Calculations on Na3Sr3P2Sb [P-62m, #189] with SCAN yield a theoretical minimum direct band gap of 1.346 eV.
With HSE06, we obtain for ZnIn3AsS4 [P1, #1] a theoretical minimum direct band gap of 2.157 eV, a direction-averaged hole mass m_h (harmonic mean) of 0.477 mₑ, a Hill-averaged shear modulus G_H of 19.80 GPa, a Young's modulus (Voigt–Reuss–Hill average) of 49.15 GPa, a Poisson's ratio ν_H in the Hill approximation of 0.241 and a longitudinal acoustic velocity (polycrystalline average) of 3.658 km/s.
Calculations on ordered AlAs0.4P0.6 [R3m, #160] with HSE06 yield a theoretical minimum direct band gap of 3.030 eV and a direction-averaged hole mass m_h (harmonic mean) of 0.364 mₑ.
Calculations on NbIrPb [F-43m] with LDA yield a theoretical minimum direct band gap of 1.101 eV.
With DD-r2SCANH, we obtain for oxygen [Cmme, #67] a theoretical minimum direct band gap of 2.716 eV.
With PBE0, we obtain for ordered Sr0.5Ca0.5O2 [C2, #5] (+1.5% biaxial strain in the (001) plane) a theoretical minimum direct band gap of 6.298 eV.
Calculations on Na2CsNbO4 [I-42m] (-3% biaxial strain in the (001) plane, other dimensions held) with LDA yield a theoretical minimum direct band gap of 4.020 eV.
With r2SCAN0, we obtain for BeCd2STe2 [P63mc, #186] a theoretical minimum direct band gap of 2.094 eV.
With PBEsol, we obtain for K2HfCl2I4 [C2/m] a theoretical minimum direct band gap of 2.043 eV.
Calculations on cesium potassium iodide (CsK2I3) [P-3m1, #164] (on the lattice of RbK2I3) with HSE06 yield a theoretical minimum direct band gap of 4.940 eV.
With HSE06, we obtain for SrAgSeCl [P4/nmm, #129] a theoretical minimum direct band gap of 2.040 eV.
Calculations on ordered Cd0.5Zn0.5Se0.5Te0.5 [I212121, #24] with r2SCAN+SOC yield a theoretical minimum direct band gap of 0.927 eV.